- molybdenum (Mo) (Im-3m), (110)[001] shear loading, all other σ_ij = 0: r2SCAN shear stress based on instantaneous area at a shear strain γ of 21% 18.2 GPa, shear stress based on instantaneous area at a shear strain γ of 24.5% 20.2 GPa, shear stress based on instantaneous area at a shear strain γ of 28% 21.7 GPa, shear stress based on instantaneous area at a shear strain γ of 31.5% 22.5 GPa, shear stress based on instantaneous area at a shear strain γ of 35% 22.1 GPa, shear stress based on instantaneous area at a shear strain γ of 38.5% 20.7 GPa
- elemental silicon (Si) (Fd-3m), ordered alloy with indium at a site fraction x = 1/16 on the silicon sublattice, neutral Si15In supercell, space group F-43m, (111)[11-2] shear, all other stress components relaxed: r2SCAN shear stress based on instantaneous area at a shear strain γ of 21% 6.52 GPa, shear stress based on instantaneous area at a shear strain γ of 24.5% 6.94 GPa, shear stress based on instantaneous area at a shear strain γ of 28% 7.33 GPa, shear stress based on instantaneous area at a shear strain γ of 31.5% 7.52 GPa, shear stress based on instantaneous area at a shear strain γ of 35% 7.44 GPa, shear stress based on instantaneous area at a shear strain γ of 38.5% 7.43 GPa